DFT results

Formula & Space group & Case & Functional & Remark & Result & measured \\
\hline
AlGa$_4$InN$_4$PSb & Cm & - & PET-OMat-S (machine-learned potential) & doubtful: the cell and its end members may not have kept one structure & Ga$_4$Al$_2$N$_4$SbP–Ga$_4$In$_2$N$_4$SbP mixing energy (Cm endmembers as reference) 37.47 meV atom⁻¹ & - \\
Ni$_2$ScSi$_2$ & Fmmm & - & LDA & - & density of states N(E) averaged over approximately E$_F$ ± 0.4 eV 0.637 states/eV per atom & - \\
Au$_4$ScZn & Cmmm & - & r²SCAN & - & ΔH$_f$ -0.50 eV atom⁻¹ & - \\
Ti4TaV3Mn2 & Amm2 & - & HSE & doubtful: the cell and its end members may not have kept one structure & Ti$_2$V$_2$Mn–Ti$_2$Ta$_2$Mn mixing energy (I4/mmm endmembers as reference) 56.36 meV atom⁻¹ & - \\
C$_2$LiLuO$_6$ & R$\bar{3}$ & +0.8% strain applied along the [0001] axis & GGA-PBEsol & - & strain-induced change in total energy 0.160 meV atom⁻¹; uniaxial tensile stress (negative in compression) 0.616 GPa & - \\
ordered MgSe$_{0.4}$Te$_{0.6}$ & I$\bar{4}$m2 & - & r²SCAN & - & electron effective mass m* 0.22 mₑ & - \\
TaWSe3Te & Pm & - & HSE06+D3(BJ) & - & average volume per atom 20.7 A^3/atom & - \\
Hg5Se4Te & R3m & - & Stillinger-Weber (force field) & - & K$_0$ 49 GPa & - \\
CaLi2 & Fd-3m & on the lattice of CaAl2 & r²SCAN & - & electron-phonon coupling parameter 0.456; electron mean free path λ (300 K) 4.850 nm & - \\
GeSc$_2$Te$_4$ & R$\bar{3}$m & - & rVV10 & - & lowest Γ-point phonon frequency excluding acoustic modes (imaginary reported as negative) 14.68 cm^-1 & - \\
AlBa$_2$Co & R3m & cell parameters taken from Ba$_2$CoGa & GGA-PBEsol & without LO-TO splitting & top zone-centre optical mode 289 cm^-1 & - \\
Al$_2$SSi$_2$Te & P2/m & - & optPBE-vdW & - & hole effective mass m$_h$* harmonically averaged over directions 0.435 mₑ; Hill-averaged shear modulus G$_H$ 14.39 GPa; E$_{VRH}$ 37.46 GPa; highest Γ-point phonon frequency of the simulation cell 480.5 cm^-1; AlSiTe–AlSiS mixing energy (R$\bar{3}$m endmembers as reference) 1.043 meV atom⁻¹; VRH Poisson's ratio 0.301 & - \\
Au$_2$CuGeLa$_4$ & Pmm2 & - & TM & - & density of states N(E) averaged over approximately E$_F$ ± 0.4 eV 0.976 states/eV per atom & - \\
CrF$_6$Y & R$\bar{3}$ & (0001) biaxial strain, ε = -3% & HSE & - & maximum local spin moment 2.578 μB; strain-induced change in total energy 2.290 meV atom⁻¹; half-trace of the in-plane stress tensor (compression negative) -0.567 GPa & - \\
Heusler Co$_2$FeGe & Fm$\bar{3}$m & -0.8% strain applied along the [111] axis & GGA-PBEsol & - & total magnetic moment per atom 1.35 Bohr magnetons per atom & unstrained Co2FeGe (Fm-3m): saturation moment per atom = 1.39 μB (at 4.2 or 5 K) \\
IrTaZr$_2$ & Cmmm & - & r²SCAN & - & computed band gap 0.00 eV & - \\